{"formula": "La4C2Br5", "sg": "Immm", "case": "r2SCAN structure, axes a < b < c", "xc": "HSE06", "remark": "without dispersion, so weakly bound layers or chains may lie too far apart", "product ρλ of resistivity and mean free path (constant mean free path, along a) [×10⁻¹⁶ Ω m²]": 26.9, "product ρλ of resistivity and mean free path (constant mean free path, along b) [×10⁻¹⁶ Ω m²]": 301, "product ρλ of resistivity and mean free path (constant mean free path, along c) [×10⁻¹⁶ Ω m²]": 3200, "product ρλ of resistivity and mean free path (constant mean free path, from the conductivity's mean over directions) [×10⁻¹⁶ Ω m²]": 73.4}
{"formula": "SiO2 in non-crystalline form", "case": "one CH4 molecule, site of lowest insertion energy in one supercell, nearest atom of the unperturbed glass 3.38 Å from its center, tightest contact H–O 2.82 Å", "xc": "r²SCAN on r²SCAN+rVV10 geometries", "remark": "not checked against measurements; a learned potential made the glass", "solution energy (from the free gas, negative if bound) [eV]": -0.09}
{"formula": "MgO", "sg": "Fm-3m", "case": "vacancy of Mg next to a vacancy of O, charge -1, spin 1/2, about C4v symmetry, nucleus: O with 6 Mg at 2.09 to 2.11 Å, 6.33 Å from the atom with the most spin, mean of 4 alike", "xc": "PBEsol on HSE06 geometries", "isotropic ¹⁷O hyperfine coupling a [MHz]": -2.22, "axial ¹⁷O hyperfine coupling b (A∥ = a + 2b) [MHz]": -0.13, "quadrupole coupling eQVzz/h of ¹⁷O [MHz]": 0.10, "net spin on the atom (in its Voronoi cell) [electrons]": 0.001}
{"formula": "pair of neutral Mo and Cd atoms in vacuum", "case": "lowest state found, V(r)/(Z_1Z_2e²/4πε_0r)", "xc": "scalar-relativistic r²SCAN", "remark": "not checked against measurements", "screening function (0.8 Å apart)": 0.0159, "screening function (0.9 Å apart)": 0.0108, "screening function (1 Å apart)": 0.00752, "screening function (1.1 Å apart)": 0.00537, "screening function (1.2 Å apart)": 0.00390, "screening function (1.3 Å apart)": 0.00287}